Calculated properties

compound; symmetry; functional; mean distance from the P site to its 5 nearest neighbours [Å]
K₂PBr₅; C2; r2SCAN; 2.527
AlIn2Se2P2; C2/m; r2SCAN; 2.663
Sc₃Se₂P₂; C2/m; r2SCAN; 2.653